Simulation summary

BN (space group F-43m), S on N's site next to S on N's site by r2SCAN → (+2/0) defect level above the top of the valence band 4.54 eV
huntite-type samarium iron borate, (11-23) surface, O (out of BO) termination above half a layer of B, Sm, half a layer of O, O, O, half a layer of Fe, BO, 2 O, half a layer of O and Fe, from the bulk band edges by r2SCAN+U (remark: 4f levels left out) → conduction band minimum below the vacuum level 4.29 eV
K2Ca6Si4O15 (space group P2/c), K vacancy by r2SCAN with HSE06 band edges (remark: further charges may be stable) → unpaired electron count at charge 0 1, unpaired electron count at charge -1 0.00
tetragonal trirutile CrTa$_2$O$_6$ (100) surface, terminated by 3 O over CrTa$_2$ by r2SCAN → displacement of surface oxygen atoms away from the middle of the slab 0.06 Å